Relaxed structures from a DFT study of an In vacancy near the interface of Al2O3 on In0.5Ga0.5As(110)

They can include metastable forms and reference structures, such as a clean host or a free molecule. Learned potentials proposed many of the starting structures, and made any amorphous part.

A periodic cell (Al60As54Ga30H4In23O90, charge -2, net moment 1 μB), relaxed in r2SCAN:
261
Lattice="11.849 0 0 0 12.4576 0 0.4713 -0.3127 30.4117" pbc="T T T"
As 1.628 4.169 0.246
As 1.631 8.256 0.192
As 7.342 8.298 0.234
As 1.652 0.029 0.308
As 7.757 4.191 0.469
Ga 3.097 6.213 0.545
Ga 9.04 1.97 0.667
Ga 8.864 6.472 0.718
Ga 8.928 10.061 0.778
Ga 2.721 10.332 0.831
As 7.711 12.323 0.804
Ga 2.765 2.14 0.929
H 8.528 12.381 2.08
In 0.19 4.148 2.474
In 0.256 8.269 2.455
In 6.011 8.26 2.535
As 10.49 2.037 2.576
In 6.137 4.18 2.632
As 10.425 6.238 2.596
In 0.231 12.406 2.556
As 4.435 2.147 2.692
As 4.411 6.179 2.657
As 4.33 10.309 2.658
As 10.447 10.304 2.666
In 5.821 12.415 2.71
As 7.605 -0.031 4.642
As 7.651 8.258 4.606
As 7.801 4.02 4.672
As 1.701 4.134 4.731
Ga 3.09 6.24 4.738
Ga 9.046 6.179 4.707
As 1.706 8.305 4.653
Ga 8.989 10.355 4.722
Ga 2.95 10.461 4.746
Ga 9.272 1.89 4.763
Ga 3.006 1.978 4.754
As 1.485 0.032 4.867
In 11.08 1.037 6.744
As 0.217 3.796 6.687
In 6.132 4.074 6.714
As 4.512 6.172 6.735
As 10.485 6.194 6.718
In 6.047 8.294 6.688
In 11.869 8.447 6.672
As 4.432 10.371 6.724
As 10.414 10.668 6.708
In 6.072 -0.032 6.771
As 4.461 2.042 6.765
As 1.499 0.031 8.533
Ga 9.3 1.865 8.732
As 1.695 4.101 8.659
Ga 9.032 6.14 8.729
Ga 3.041 6.238 8.703
As 7.677 8.238 8.749
As 1.682 8.324 8.722
Ga 9.003 10.351 8.706
Ga 2.974 10.463 8.722
Ga 3.017 1.952 8.787
As 7.798 3.978 8.751
As 7.648 -0.042 8.858
As 4.452 6.136 10.748
In 0.185 -0.037 10.79
In 6.108 4.061 10.778
In 11.938 4.068 10.802
In 6.014 8.25 10.775
In 11.955 8.279 10.819
As 4.425 10.347 10.753
As 10.358 10.362 10.803
In 6.012 -0.031 10.889
As 4.418 2.043 10.868
As 10.374 6.176 10.85
As 10.372 1.992 10.979
Ga 3.116 6.159 12.816
Ga 3.159 10.312 12.84
Ga 8.916 10.355 12.801
As 1.771 -0.095 12.903
As 1.753 4.088 12.883
Ga 8.983 6.17 12.907
As 1.756 8.244 12.873
As 7.591 8.234 12.902
As 7.577 -0.012 13.004
Ga 3.115 2.005 12.978
Ga 8.978 2.035 12.997
As 7.59 4.11 12.979
In 11.854 -0.119 14.822
As 10.261 10.28 14.831
As 4.37 6.16 14.95
In 11.951 8.314 14.909
As 4.566 10.381 14.873
As 10.457 2.042 15.001
In 12.046 4.1 14.991
As 10.422 6.167 14.966
In 6.005 8.209 15.004
As 4.448 1.993 15.142
In 5.997 4.085 15.091
In 6.234 -0.017 15.291
Ga 2.617 6.456 16.664
Ga 3.014 10.308 16.735
As 1.587 -0.099 16.926
Ga 8.929 10.265 16.9
Ga 2.796 2.016 16.997
As 7.912 3.833 16.976
Ga 9.014 6.02 16.975
As 1.373 8.476 17.139
As 7.571 8.057 17.155
Ga 9.586 1.774 17.294
As 1.499 4.256 17.304
As 7.813 -0.025 17.44
H 3.966 10.427 18
H 7.162 3.99 18.288
O 3.588 6.62 18.314
O 10.332 9.966 18.28
O 10.814 2.791 18.468
O 3.403 1.421 18.905
O 9.979 5.516 18.866
O 10.465 0.456 19.061
O 4.97 4.037 19.137
Al 11.341 4.407 19.08
Al 10.987 11.318 19.196
Al 2.106 0.12 19.283
Al 3.769 5.253 19.382
Al 3.859 7.819 19.569
Al 7.041 8.411 19.602
O 5.16 8.998 19.577
Al 9.739 9.076 19.713
O 8.045 9.843 19.678
O 0.79 11.152 19.739
O 8.765 7.634 19.885
Al 11.172 1.794 19.969
Al 4.019 2.654 19.994
O 6.265 11.534 20.073
O 2.77 4.05 20.239
O 1.11 1.333 20.284
Al 9.001 5.998 20.253
Al 4.851 10.584 20.327
O 3.198 11.258 20.263
O 5.937 2.27 20.413
Al 6.238 3.989 20.385
O 0.723 5.684 20.423
O 2.301 8.342 20.355
O 7.343 5.361 20.537
O 4.507 6.464 20.517
Al 1.887 10.084 20.542
O 10.961 3.585 20.75
O 11.291 8.517 20.662
Al 6.312 0.646 20.76
O 10.066 10.712 20.76
Al 8.1 11.169 20.755
Al 0.792 7.372 20.904
O 8.043 0.495 21.116
O 6.686 7.916 21.383
Al 1.655 4.583 21.501
Al 5.926 6.291 21.6
O 10.67 1.169 21.701
O 3.551 2.119 21.686
Al 1.861 1.753 21.811
O 5.441 4.468 21.916
O 9.824 5.902 21.881
Al 11.177 9.922 21.968
O 5.242 0.383 22.082
O 4.972 10.155 22.105
Al 9.009 1.378 22.238
O 1.189 9.935 22.16
Al 10.217 4.171 22.251
O 7.758 10.448 22.386
O 1.141 3.168 22.539
Al 6.451 9.222 22.542
O 8.746 3.114 22.61
O 2.618 5.408 22.727
O 0.567 7.055 22.72
O 1.415 0.467 22.975
Al 4.823 1.941 23.008
Al 10.626 7.12 23.013
Al 11.467 0.393 23.07
O 5.19 6.564 23.172
O 10.415 8.849 23.173
Al 4.755 11.575 23.244
Al 4.319 4.996 23.343
O 11.032 11.21 23.295
O 8.937 0.405 23.717
O 11.132 4.36 23.737
Al 1.968 9.637 23.725
O 2.892 8.151 23.828
O 6.453 1.935 23.894
Al 1.96 6.591 23.927
Al 7.959 11.347 23.94
Al 7.594 3.272 24.115
O 4.275 3.387 24.058
O 3.21 10.864 24.149
O 4.086 0.702 24.165
O 6.136 8.706 24.178
O 6.264 11.658 24.185
Al 0.468 2.964 24.32
O 11.178 1.529 24.381
Al 4.526 7.62 24.409
Al 2.342 0.533 24.508
O 6.928 4.733 24.648
O 10.127 6.688 24.638
Al 10.715 10.003 24.595
O 3.594 5.997 24.916
O 0.692 9.639 24.91
O 8.86 10.236 24.95
O 2.064 2.21 24.97
Al 9.493 1.248 25.244
Al 6.005 0.622 25.293
Al 11.235 5.309 25.285
O 8.819 2.896 25.352
O 0.907 6.371 25.404
Al 3.694 2.762 25.597
O 12.093 3.812 25.876
Al 6.554 8.487 25.9
O 7.729 0.446 25.973
Al 3.33 11.017 26
O 2.043 -0.23 26.058
O 7.528 6.991 26.071
O 4.823 8.145 26.128
Al 9.279 7.01 26.178
O 5.03 1.786 26.34
Al 6.856 5.289 26.284
O 4.952 11.454 26.294
O 10.774 10.298 26.36
Al 3.777 5.584 26.651
O 2.989 3.962 26.753
O 10.202 5.623 26.78
O 2.528 9.679 26.818
Al 0.655 9.92 26.773
Al 8.988 10.078 26.785
O 10.087 1.405 26.885
O 7.14 9.801 26.914
O 5.374 5.409 27.065
Al 8.992 3.035 27.164
Al 1.179 6.797 27.161
Al 1.318 3.643 27.283
O 9.452 8.354 27.293
O 2.9 6.938 27.435
O 7.742 4.299 27.48
Al 3.739 8.541 27.528
O 12.142 8.255 27.584
Al 7.942 0.329 27.748
Al 5.771 10.724 27.69
O 0.956 1.948 27.837
Al 1.763 0.276 27.891
O 0.74 5.25 27.964
O 0.512 11.396 27.967
O 9.083 11.441 27.971
Al 4.977 1.201 28.094
O 3.424 0.504 28.203
O 6.295 -0.134 28.295
Al 11.093 1.823 28.258
O 8.039 1.986 28.282
O 10.413 3.481 28.322
Al 10.853 5.188 28.386
O 4.75 9.57 28.463
Al 10.661 8.236 28.647
Al 10.733 11.445 28.8
Al 6.954 3.327 28.875
O 5.428 2.576 29.015
O 10.501 6.593 29.363
O 10.725 0.65 29.474
O 10.578 9.79 29.502
H 4.636 5.893 29.8

A periodic cell (Al60As54Ga30H4In23O90, charge -3), relaxed in r2SCAN:
261
Lattice="11.849 0 0 0 12.4576 0 0.4713 -0.3127 30.4117" pbc="T T T"
As 1.616 4.171 0.125
As 1.595 8.301 0.172
As 7.351 8.3 0.189
As 1.618 0.058 0.299
As 7.776 4.208 0.457
Ga 3.067 6.246 0.469
Ga 8.886 6.5 0.73
Ga 9.01 1.995 0.775
Ga 8.915 10.066 0.76
Ga 2.702 10.36 0.825
As 7.694 12.342 0.797
Ga 2.756 2.173 0.874
H 8.497 12.335 2.082
In 0.127 -0.018 2.509
In 0.316 4.192 2.482
In 6.062 4.228 2.545
In 0.241 8.255 2.462
In 6.014 8.257 2.485
As 4.406 2.179 2.647
As 4.374 6.219 2.573
As 10.424 6.22 2.593
As 4.361 10.318 2.615
In 5.808 0.006 2.728
As 10.475 2.125 2.679
As 10.424 10.299 2.653
As 1.684 0.016 4.634
As 7.651 4.158 4.617
Ga 3.005 6.092 4.647
As 1.698 8.245 4.639
As 7.619 8.271 4.58
As 7.592 0.012 4.674
Ga 2.938 2.221 4.71
Ga 2.982 10.358 4.7
Ga 8.948 10.363 4.685
Ga 9.039 2.083 4.788
As 1.463 4.18 4.847
Ga 9.077 6.226 4.764
In 11.833 0.134 6.674
As 4.396 2.078 6.74
As 10.527 2.393 6.713
In 6.026 4.139 6.698
As 10.538 5.877 6.702
As 4.405 6.196 6.7
In 11.82 8.149 6.654
In 6.006 8.262 6.665
As 4.423 10.361 6.705
As 10.375 10.377 6.694
In 5.993 0.008 6.761
As 1.501 4.125 8.446
Ga 9.056 6.204 8.637
As 1.684 0.009 8.72
Ga 9.055 2.065 8.651
Ga 2.957 6.091 8.727
As 1.669 8.258 8.7
As 7.643 8.268 8.732
Ga 2.998 10.357 8.725
Ga 8.967 10.369 8.72
As 7.637 0.005 8.804
Ga 2.961 2.183 8.79
As 7.645 4.13 8.776
In 0.184 4.121 10.691
In 11.942 -0.001 10.793
As 10.35 2.085 10.822
In 6.027 4.124 10.826
As 4.418 6.189 10.764
As 10.36 6.171 10.82
In 6.023 8.252 10.784
In 11.941 8.267 10.786
As 4.448 10.352 10.752
As 10.338 10.361 10.802
In 6.009 0.003 10.854
As 4.404 2.062 10.865
Ga 3.093 6.191 12.816
Ga 3.142 10.347 12.816
Ga 8.902 10.378 12.803
As 1.739 -0.058 12.883
Ga 8.981 2.063 12.875
As 1.737 4.116 12.88
Ga 9 6.194 12.878
As 1.736 8.282 12.862
As 7.599 8.25 12.911
As 7.575 0.019 12.978
Ga 3.098 2.039 12.961
As 7.594 4.137 12.968
In 11.85 -0.087 14.824
As 10.258 10.311 14.835
As 10.45 2.081 14.911
In 11.958 8.352 14.911
As 4.562 10.418 14.856
In 12.052 4.128 14.979
As 4.356 6.186 14.952
As 10.432 6.198 14.959
In 5.994 8.237 14.994
As 4.436 2.005 15.138
In 5.973 4.103 15.053
In 6.246 0.013 15.279
Ga 2.614 6.472 16.676
Ga 3.028 10.337 16.731
As 1.579 -0.081 16.934
As 7.89 3.895 16.946
Ga 8.942 10.295 16.91
Ga 2.798 2.028 17.001
Ga 9.021 6.069 16.956
As 1.388 8.503 17.144
Ga 9.519 1.878 17.18
As 7.567 8.091 17.154
As 1.488 4.262 17.312
As 7.832 0.023 17.436
H 3.986 10.466 17.994
H 7.193 3.99 18.291
O 3.593 6.626 18.324
O 10.345 9.963 18.288
O 10.771 2.761 18.434
O 3.417 1.427 18.912
O 9.98 5.515 18.858
Al 11.314 4.371 19.034
O 10.453 0.424 19.126
O 4.991 4.044 19.143
Al 11.01 11.308 19.207
Al 2.117 0.13 19.287
Al 3.788 5.259 19.388
Al 3.877 7.826 19.575
Al 7.058 8.42 19.606
O 5.174 9.008 19.578
Al 9.758 9.077 19.724
O 8.063 9.85 19.685
O 0.815 11.149 19.745
O 8.781 7.637 19.891
Al 11.161 1.781 19.958
Al 4.035 2.658 20.002
O 6.287 11.544 20.071
O 2.795 4.055 20.246
O 1.115 1.342 20.281
Al 9.023 5.999 20.257
Al 4.872 10.596 20.327
O 3.219 11.27 20.27
O 5.954 2.279 20.424
Al 6.255 3.997 20.395
O 2.329 8.353 20.37
O 7.363 5.366 20.546
O 0.762 5.702 20.452
O 4.532 6.472 20.519
Al 1.914 10.092 20.554
O 10.959 3.582 20.719
O 11.314 8.515 20.672
Al 6.334 0.653 20.765
O 10.084 10.696 20.775
Al 8.131 11.177 20.761
Al 0.821 7.382 20.923
O 8.062 0.5 21.131
O 6.703 7.926 21.388
Al 1.683 4.594 21.508
Al 5.945 6.3 21.608
O 10.691 1.193 21.724
O 3.56 2.123 21.694
Al 1.865 1.763 21.81
O 5.458 4.479 21.924
O 9.854 5.902 21.883
Al 11.2 9.92 21.977
O 5.258 0.39 22.084
O 4.991 10.165 22.106
Al 9.029 1.386 22.25
Al 10.251 4.167 22.247
O 1.212 9.94 22.17
O 7.777 10.457 22.391
O 1.148 3.181 22.538
Al 6.469 9.234 22.546
O 8.768 3.122 22.615
O 2.642 5.414 22.74
O 0.592 7.07 22.738
O 1.431 0.475 22.979
Al 4.837 1.947 23.014
Al 10.651 7.121 23.021
Al 11.483 0.4 23.084
O 5.211 6.574 23.181
O 10.433 8.851 23.18
Al 4.771 11.584 23.247
O 11.051 11.215 23.298
Al 4.342 5.005 23.355
O 8.961 0.412 23.729
O 11.149 4.359 23.749
Al 1.99 9.643 23.736
O 2.915 8.158 23.835
O 6.472 1.942 23.896
Al 1.982 6.598 23.937
Al 7.978 11.356 23.946
Al 7.616 3.278 24.119
O 4.296 3.395 24.066
O 4.103 0.705 24.166
O 6.154 8.717 24.183
O 3.231 10.87 24.157
O 6.282 11.667 24.184
Al 0.489 2.971 24.341
O 11.204 1.53 24.403
Al 4.546 7.629 24.42
Al 2.358 0.542 24.513
O 6.952 4.742 24.645
O 10.148 6.691 24.644
Al 10.731 10.008 24.597
O 3.615 6.006 24.925
O 0.71 9.647 24.914
O 2.088 2.221 24.965
O 8.874 10.238 24.951
Al 6.02 0.625 25.299
Al 9.515 1.253 25.258
Al 11.258 5.311 25.299
O 8.84 2.9 25.358
O 0.924 6.383 25.408
Al 3.707 2.778 25.606
O 12.126 3.823 25.899
Al 6.574 8.501 25.906
O 7.746 0.449 25.976
Al 3.349 11.037 26.011
O 2.056 -0.219 26.062
O 7.547 7.003 26.072
O 4.843 8.161 26.136
Al 9.299 7.02 26.181
O 5.044 1.795 26.339
Al 6.877 5.3 26.28
O 4.977 11.47 26.292
O 10.789 10.32 26.353
Al 3.79 5.594 26.664
O 3.002 3.973 26.764
O 10.209 5.626 26.784
O 2.545 9.697 26.824
Al 0.668 9.943 26.776
Al 9.009 10.093 26.789
O 10.099 1.412 26.904
O 7.16 9.815 26.919
O 5.392 5.419 27.056
Al 9.014 3.049 27.17
Al 1.192 6.822 27.162
Al 1.338 3.659 27.342
O 9.474 8.369 27.29
O 2.914 6.956 27.432
O 7.76 4.312 27.477
Al 3.754 8.557 27.537
O 12.154 8.279 27.577
Al 5.793 10.739 27.693
Al 7.965 0.343 27.752
O 0.963 1.943 27.841
Al 1.776 0.282 27.921
O 0.745 5.286 27.964
O 0.516 11.409 27.971
O 9.103 11.454 27.977
Al 4.994 1.213 28.094
O 3.448 0.501 28.198
O 6.316 -0.119 28.297
Al 11.103 1.832 28.284
O 8.052 2 28.278
O 10.432 3.495 28.328
Al 10.863 5.206 28.394
O 4.768 9.59 28.464
Al 10.682 8.254 28.651
Al 10.747 11.468 28.823
Al 6.973 3.338 28.873
O 5.444 2.594 29.005
O 10.518 6.615 29.36
O 10.73 0.668 29.506
O 10.59 9.807 29.505
H 4.586 5.963 29.704

A periodic cell (Al60As54Ga30H4In23O90, charge -2, net moment 1 μB), relaxed in r2SCAN:
261
Lattice="11.849 0 0 0 12.4576 0 0.4713 -0.3127 30.4117" pbc="T T T"
As 1.623 4.158 0.136
As 1.607 8.281 0.179
As 7.352 8.29 0.189
As 1.624 0.033 0.307
As 7.796 4.183 0.445
Ga 3.075 6.226 0.472
Ga 9.05 1.955 0.726
Ga 8.885 6.483 0.703
Ga 8.915 10.061 0.752
Ga 2.712 10.342 0.828
As 7.699 12.327 0.805
Ga 2.756 2.152 0.873
H 8.501 12.329 2.091
In 0.335 4.165 2.482
In 6.073 4.206 2.511
In 0.244 8.247 2.452
In 6.03 8.24 2.484
In 0.142 12.425 2.51
As 4.393 6.204 2.574
As 10.441 6.199 2.56
As 4.381 10.308 2.62
As 10.432 10.288 2.647
In 5.816 0.001 2.732
As 10.484 2.106 2.666
As 4.407 2.17 2.657
As 1.702 0.013 4.635
As 7.641 4.119 4.606
Ga 3.028 6.073 4.642
As 1.732 8.235 4.613
As 7.636 8.254 4.591
As 7.602 -0.011 4.68
Ga 2.945 2.219 4.719
Ga 9.049 6.168 4.659
Ga 8.974 10.344 4.675
Ga 3.011 10.352 4.699
Ga 9.05 2.059 4.764
As 1.461 4.188 4.86
In 11.882 0.143 6.681
As 4.403 2.076 6.746
As 10.51 2.397 6.712
In 6.032 4.137 6.698
As 10.426 6.038 6.705
As 4.411 6.19 6.705
In 6.018 8.243 6.669
In 11.93 8.199 6.657
As 4.442 10.354 6.708
As 10.389 10.382 6.696
In 6.006 0.003 6.765
As 1.496 4.137 8.45
As 1.697 0.012 8.736
Ga 9.065 2.048 8.672
Ga 2.979 6.078 8.742
As 1.699 8.253 8.732
As 7.663 8.253 8.728
Ga 3.023 10.356 8.732
Ga 8.993 10.355 8.735
As 7.647 -0.013 8.806
Ga 2.967 2.186 8.793
As 7.629 4.094 8.79
Ga 9.026 6.144 8.752
In 0.207 4.103 10.713
In 11.952 -0.005 10.812
As 10.359 2.079 10.832
As 4.428 6.184 10.774
In 6.039 8.241 10.794
In 11.946 8.268 10.804
As 4.464 10.348 10.752
As 10.347 10.359 10.812
In 6.018 0.002 10.861
As 4.402 2.056 10.866
In 6.025 4.113 10.858
As 10.381 6.157 10.858
Ga 3.1 6.185 12.829
Ga 3.15 10.338 12.822
Ga 8.902 10.375 12.812
As 1.748 -0.067 12.89
Ga 8.987 2.055 12.891
As 1.747 4.109 12.894
Ga 8.998 6.186 12.909
As 7.604 8.246 12.918
As 1.743 8.275 12.868
As 7.576 0.015 12.981
Ga 3.104 2.03 12.975
As 7.598 4.129 12.982
In 11.853 -0.094 14.832
As 10.258 10.308 14.836
As 10.454 2.073 14.917
In 11.955 8.348 14.915
As 4.567 10.412 14.854
In 12.05 4.123 14.989
As 4.361 6.183 14.96
As 10.433 6.194 14.97
In 5.996 8.232 15.006
As 4.44 2.003 15.142
In 5.977 4.099 15.072
In 6.243 0.01 15.285
Ga 2.611 6.47 16.679
Ga 3.027 10.336 16.728
As 1.585 -0.081 16.929
Ga 8.938 10.291 16.911
Ga 2.797 2.031 17.005
As 7.895 3.886 16.951
Ga 9.021 6.062 16.973
As 1.386 8.504 17.141
Ga 9.529 1.863 17.197
As 7.57 8.089 17.154
As 1.488 4.263 17.311
As 7.828 0.016 17.433
H 3.989 10.465 17.985
H 7.187 3.982 18.289
O 3.588 6.63 18.325
O 10.34 9.969 18.285
O 10.774 2.774 18.431
O 3.409 1.434 18.905
O 9.975 5.524 18.851
Al 11.314 4.384 19.04
O 10.452 0.437 19.105
O 4.986 4.05 19.14
Al 11.001 11.317 19.206
Al 2.109 0.133 19.286
Al 3.787 5.266 19.392
Al 3.87 7.832 19.575
Al 7.05 8.426 19.606
O 5.169 9.013 19.576
Al 9.75 9.083 19.722
O 8.056 9.856 19.682
O 0.806 11.157 19.74
O 8.773 7.642 19.882
Al 11.156 1.789 19.955
Al 4.029 2.664 19.997
O 6.279 11.55 20.068
O 2.787 4.062 20.241
O 1.108 1.348 20.276
Al 9.015 6.006 20.252
Al 4.865 10.601 20.326
O 3.212 11.274 20.262
O 5.945 2.283 20.42
Al 6.249 4.001 20.394
O 0.747 5.704 20.442
O 2.318 8.357 20.363
O 7.357 5.37 20.541
O 4.527 6.479 20.52
Al 1.904 10.097 20.549
O 10.949 3.588 20.717
O 11.302 8.521 20.669
Al 6.326 0.657 20.764
O 10.076 10.707 20.771
Al 8.121 11.182 20.761
Al 0.809 7.386 20.916
O 8.054 0.506 21.125
O 6.699 7.931 21.386
Al 1.674 4.601 21.503
Al 5.941 6.305 21.607
O 10.682 1.195 21.715
O 3.553 2.129 21.688
Al 1.859 1.77 21.804
O 5.453 4.484 21.922
O 9.844 5.91 21.876
Al 11.19 9.928 21.975
O 5.249 0.395 22.082
O 4.984 10.169 22.103
Al 9.02 1.392 22.244
Al 10.237 4.175 22.242
O 1.201 9.947 22.165
O 7.768 10.464 22.391
O 1.141 3.187 22.533
Al 6.462 9.238 22.545
O 8.757 3.128 22.611
O 2.634 5.42 22.734
O 0.582 7.075 22.731
O 1.424 0.483 22.974
Al 4.829 1.953 23.009
Al 10.64 7.13 23.013
Al 11.476 0.406 23.077
O 5.204 6.58 23.178
O 10.424 8.859 23.179
Al 4.763 11.587 23.243
O 11.043 11.222 23.297
Al 4.333 5.012 23.35
O 8.95 0.418 23.724
O 11.139 4.367 23.74
Al 1.977 9.648 23.73
O 2.904 8.165 23.832
O 6.461 1.947 23.894
Al 1.972 6.605 23.931
Al 7.966 11.364 23.946
Al 7.606 3.283 24.115
O 4.286 3.401 24.061
O 4.095 0.713 24.165
O 6.145 8.724 24.181
O 3.221 10.874 24.15
O 6.269 11.67 24.186
Al 0.478 2.979 24.329
O 11.194 1.538 24.394
Al 4.537 7.636 24.414
Al 2.351 0.552 24.506
O 6.942 4.746 24.646
O 10.136 6.698 24.636
Al 10.722 10.017 24.596
O 3.607 6.013 24.922
O 0.701 9.657 24.914
O 2.076 2.228 24.966
O 8.865 10.247 24.953
Al 9.509 1.258 25.25
Al 6.008 0.634 25.294
Al 11.246 5.32 25.288
O 8.831 2.904 25.354
O 0.914 6.389 25.404
Al 3.7 2.784 25.601
O 12.11 3.83 25.887
Al 6.564 8.508 25.903
O 7.734 0.452 25.971
Al 3.339 11.033 25.997
O 2.053 -0.213 26.057
O 7.536 7.01 26.07
O 4.831 8.171 26.132
Al 9.288 7.027 26.173
O 5.034 1.801 26.34
Al 6.867 5.307 26.28
O 4.958 11.474 26.299
O 10.779 10.323 26.358
Al 3.783 5.602 26.658
O 2.995 3.98 26.759
O 10.203 5.637 26.777
O 2.533 9.704 26.826
Al 0.658 9.948 26.774
Al 8.997 10.099 26.788
O 10.093 1.412 26.897
O 7.148 9.821 26.921
O 5.384 5.428 27.061
Al 9.001 3.052 27.163
Al 1.184 6.824 27.155
Al 1.329 3.665 27.316
O 9.463 8.373 27.29
O 2.905 6.961 27.433
O 7.75 4.315 27.476
Al 3.745 8.562 27.532
O 12.148 8.282 27.58
Al 7.946 0.344 27.744
Al 5.777 10.742 27.695
O 0.953 1.955 27.834
Al 1.768 0.296 27.884
O 0.741 5.285 27.961
O 0.503 11.431 27.968
O 9.091 11.461 27.98
Al 4.982 1.22 28.094
O 3.427 0.528 28.215
O 6.301 -0.116 28.3
Al 11.094 1.842 28.27
O 8.044 2 28.272
O 10.42 3.5 28.32
Al 10.857 5.209 28.381
O 4.754 9.591 28.471
Al 10.672 8.258 28.644
Al 10.734 11.476 28.817
Al 6.966 3.338 28.866
O 5.438 2.595 29.014
O 10.512 6.615 29.358
O 10.712 0.689 29.512
O 10.584 9.813 29.503
H 4.598 5.945 29.713
